Computed values

At the DD-PBE0 on HSE06 geometries level, N on O's site next to N on O's site in MgO (space group Fm-3m) (charge -1, spin 1/2, about D2h symmetry, nucleus: N with 6 Mg at 2.09 to 2.12 Å, part of the defect and with the most spin, mean of 2 alike) shows an isotropic part of the nitrogen-14 hyperfine tensor of 18.0 MHz, an axial part b of the ¹⁴N hyperfine interaction (A∥ = a_iso + 2b) of 22.0 MHz, a ¹⁴N quadrupole coupling constant e²qQ/h of 3.96 MHz and a Voronoi spin population of the atom of 0.456 electrons.

According to DFT-HSE06, the Ge–N complex (Ge_Al–N_i) in aluminium nitride (charge +1, spin 1/2, about Cs symmetry, nucleus: N with 1 Ge at 1.84 Å and 3 Al at 1.89 to 1.94 Å, 2.82 Å from the atom with the most spin, mean of 2 alike) has an isotropic part of the nitrogen-14 hyperfine tensor of 2.76 MHz, an axial part b of the ¹⁴N hyperfine interaction (A∥ = a_iso + 2b) of 0.90 MHz, a ¹⁴N quadrupole coupling constant e²qQ/h of 1.97 MHz, an asymmetry of the EFG tensor of 0.17, a Voronoi spin population of the atom of 0.014 electrons and a Ns↑ − Ns↓ in the atom's PAW sphere of 0.001 electrons.

At the DFT-HSE06 level, Al on B's site in h-BN (space group P63/mmc) (at the measured lattice, charge -1, spin 1/2, about Cs symmetry, nucleus: N with 2 B at 1.41 Å and 1 Al at 1.79 Å, 3.34 Å from the atom with the most spin) (remark: this charge is never the stable one) shows an isotropic part of the nitrogen-14 hyperfine tensor of 12.0 MHz, an axial part b of the ¹⁴N hyperfine interaction (A∥ = a_iso + 2b) of 2.60 MHz, a ¹⁴N quadrupole coupling constant e²qQ/h of -2.46 MHz, an asymmetry of the EFG tensor of 0.19, a Voronoi spin population of the atom of 0.050 electrons and a Ns↑ − Ns↓ in the atom's PAW sphere of 0.004 electrons.

According to r2SCAN on HSE06 geometries, the Mg–P complex (Mg_Ga–P_N) in gallium mononitride (charge 0, spin 1/2, about C3v symmetry, nucleus: N with 3 Ga at 1.91 to 1.93 Å and 1 Mg at 1.99 Å, 3.28 Å from the atom with the most spin, mean of 3 alike) (remark: in a test radical the isotropic part was over 25% off the all-electron value) has an isotropic part of the nitrogen-14 hyperfine tensor of 7.20 MHz and an axial part b of the ¹⁴N hyperfine interaction (A∥ = a_iso + 2b) of 3.63 MHz.

At the DFT-HSE06 level, Hf on Si's site next to P on Si's site in beta-Si3N4 (space group P63/m) (charge 0, spin 1/2, about C1 symmetry, nucleus: N with 1 P at 1.57 Å, 1 Si at 1.72 Å and 1 Hf at 2.04 Å, 2.04 Å from the atom with the most spin) (remark: this charge is never the stable one) shows an isotropic part of the nitrogen-14 hyperfine tensor of 21.4 MHz, an axial part b of the ¹⁴N hyperfine interaction (A∥ = a_iso + 2b) of 0.81 MHz, a ¹⁴N quadrupole coupling constant e²qQ/h of 2.49 MHz, an asymmetry of the EFG tensor of 0.21, a Voronoi spin population of the atom of 0.055 electrons and a Ns↑ − Ns↓ in the atom's PAW sphere of 0.006 electrons.

According to DFT-HSE06, vanadium incorporated on the Si sublattice in orthorhombic disilicon dinitride oxide (space group Cmc2_1, No. 36) (charge -2, spin 3/2, about C1 symmetry, nucleus: N with 2 Si at 1.65 Å and 1 V at 2.05 Å, 2.05 Å from the atom with the most spin) has an isotropic part of the nitrogen-14 hyperfine tensor of -3.23 MHz, an axial part b of the ¹⁴N hyperfine interaction (A∥ = a_iso + 2b) of 0.29 MHz, a ¹⁴N quadrupole coupling constant e²qQ/h of 1.28 MHz, an asymmetry of the EFG tensor of 0.71, a Voronoi spin population of the atom of 0.057 electrons and a Ns↑ − Ns↓ in the atom's PAW sphere of -0.003 electrons.

According to DFT-HSE06, the Cl–N complex (Cl_O–N_O) in monoclinic zirconium(IV) oxide (space group P2_1/c, No. 14) (charge -1, spin 1/2, on the O site with 4 Zr at a mean 2.21 Å and the O site with 3 Zr at a mean 2.09 Å, about C1 symmetry, nucleus: N with 4 Zr at 2.13 to 2.24 Å, part of the defect, 4.81 Å from the atom with the most spin) has an isotropic part of the nitrogen-14 hyperfine tensor of -0.06 MHz, an axial part b of the ¹⁴N hyperfine interaction (A∥ = a_iso + 2b) of -0.02 MHz, a ¹⁴N quadrupole coupling constant e²qQ/h of -0.74 MHz, an asymmetry of the EFG tensor of 0.69 and a Voronoi spin population of the atom of 0.000 electrons.

At the DFT-HSE06 level, the Al–N complex (Al_Y–N_O) in C-type yttrium sesquioxide (charge 0, spin 1/2, on the Y site with 6 O at a mean 2.28 Å, about C1 symmetry, nucleus: N with 1 Al at 1.95 Å and 3 Y at 2.46 to 2.56 Å, part of the defect and with the most spin) shows an isotropic part of the nitrogen-14 hyperfine tensor of 18.9 MHz, an axial part b of the ¹⁴N hyperfine interaction (A∥ = a_iso + 2b) of 36.9 MHz, a ¹⁴N quadrupole coupling constant e²qQ/h of 5.89 MHz, an asymmetry of the EFG tensor of 0.27, a Voronoi spin population of the atom of 0.875 electrons and a Ns↑ − Ns↓ in the atom's PAW sphere of 0.018 electrons.

According to DD-PBE0 on HSE06 geometries, Ti on Si's site next to interstitial N in 4H-SiC (space group P63mc) (4H polytype, charge +2, spin 1/2, on the quasi-cubic site of Si, about Cs symmetry, nucleus: N with 1 C at 1.26 Å, 1 Si at 1.83 Å and 1 Ti at 2.15 Å, part of the defect and with the most spin) has an isotropic part of the nitrogen-14 hyperfine tensor of 18.9 MHz, an axial part b of the ¹⁴N hyperfine interaction (A∥ = a_iso + 2b) of 27.7 MHz, a ¹⁴N quadrupole coupling constant e²qQ/h of 2.27 MHz and a Voronoi spin population of the atom of 0.490 electrons.